Crystal & Symmetry & Case & Functional & Electron affinity (EA) [eV] & experimental value \\
\hline
monoclinic arsenic triselenide & P2$_1$/c, monoclinic & two-dimensional (2D) nanosheet, N = 2 layers & PBEsol+D3(BJ) & 4.06 & - \\
TiS3 & - & sheet & r²SCAN & 5.02 & - \\
alpha-tin monosulfide & Pnma, orthorhombic & two-dimensional (2D) nanosheet, N = 3 layers & HSE06@PBE & 3.24 & SnS (Pnma): electron affinity 3.65 eV (single crystal, 300 K, XPS and IPES) \\
O1-nickel dioxide & - & two-dimensional (2D) nanosheet, N = 4 layers & HSEsol & 7.13 & - \\
rhombohedral bismuth selenide & - & two-dimensional (2D) nanosheet, N = 3 layers & HSE06@PBE & 4.94 & - \\
zinc-blende SnGe(110) surface & - & d$_{slab}$ = 8.8 Å, hydrogen termination & r²SCAN & 3.85 & - \\
Pb5S4Se & Immm & (010) surface, 11.9 Å film & GGA-PBEsol & 3.40 & - \\
In2Ga2AlSb5 & R3m & (11-20) surface, 4.5 Å film & r²SCAN & 3.74 & - \\
rhombohedral RbKCl$_2$(11$\bar{2}$0) surface & R$\bar{3}$m, rhombohedral & 4.5 Å thick film & GGA-PBE & 1.48 & - \\
ScInO3 & R-3 & (0001) surface, 9.6 Å film & DFT-LDA & 3.89 & - \\
rhombohedral Cd$_2$SSe(11$\bar{2}$0) surface & R3m, rhombohedral & 4.2 Å thick film & HSE06@PBE & 3.58 & - \\
rock-salt lead sulfide(001) surface & - & 17.7 Å thick film & GGA-PBE & 3.34 & PbS (Fm-3m): electron affinity 4.6 eV (300 K) \\
Bi1 Ge1 Sb1 Te4 & - & sheet & GGA-PBE & 4.22 & - \\
cubic CsKSnCl$_6$(110) surface & F$\bar{4}$3m, cubic & 7.4 Å thick film & PBE0@PBE & 3.72 & - \\
RuSe2 & Pa-3 & (001) surface, 11.9 Å film & HSE06@PBE & 4.39 & - \\
CdZn3S4 & - & (11-20) film, about 8 Å thick (on the ordered crystal's own axes), with O for the outermost S & PBE+D3 & 4.03 & - \\
rhombohedral Ca$_2$SeTe(11$\bar{2}$0) surface & R3m, rhombohedral & 4.7 Å thick film & HSE06@PBE & 2.55 & - \\
SrBiO2I & Cmcm & (100) surface, 5.9 Å film & GGA-PBEsol & 3.73 & - \\
rhombohedral HfZrN$_2$Cl$_2$ & R3m, rhombohedral & two-dimensional (2D) nanosheet, layer number N = 1 & r2SCAN+rVV10 & 4.56 & - \\
wurtzite beryllium oxide(10$\bar{1}$0) surface & - & 9.3 Å thick film & DFT-LDA & 1.63 & BeO (P63mc): electron affinity 1.5 eV \\
LiCuClBr & P3m1 & (11-20) surface, 3.9 Å film & WC & 2.04 & - \\
alpha-cristobalite silica(001) surface & - & 8.9 Å thick film & SCAN & 4.51 & SiO2 (amorphous): electron affinity 0.9 eV (300 K, approximate) \\
rhombohedral Al$_2$CTe(11$\bar{2}$0) surface & R3m, rhombohedral & 5.4 Å thick film & GGA-PBE & 4.16 & - \\
tetragonal SnSi$_2$Ge$_3$(100) surface & I$\bar{4}$m2, tetragonal & d$_{slab}$ = 4.0 Å, hydrogen termination & GGA-PBE & 3.11 & - \\
monoclinic Ba$_2$LaTaO$_6$(010) surface & C2/m, monoclinic & 6.1 Å thick film & GGA-PBEsol & 2.30 & - \\
rhombohedral InBP$_2$(11$\bar{2}$0) surface & R3m, rhombohedral & 3.6 Å thick film & GGA-PBEsol & 4.24 & - \\
monoclinic SnGeO$_4$(010) surface & P2$_1$/c, monoclinic & 7.4 Å thick film & GGA-PBE & 6.30 & - \\
monoclinic GeSi$_2$N$_4$(010) surface & P2$_1$/m, monoclinic & 6.0 Å thick film & HSE06@PBE & 4.09 & - \\
Sn2ZnO3 & C2/m & (100) surface, 8.9 Å film & r²SCAN & 2.90 & - \\
tetragonal InAlN$_2$(110) surface & I$\bar{4}$2d, tetragonal & 6.6 Å thick film & PW91 & 4.28 & - \\
tetragonal AlNO$_4$(100) surface & I$\bar{4}$, tetragonal & 4.6 Å thick film & PBE+D3 & 4.61 & - \\
orthorhombic Sn$_2$F$_3$I(110) surface & Cmcm, orthorhombic & 8.1 Å thick film & HSE06@PBE & 2.47 & - \\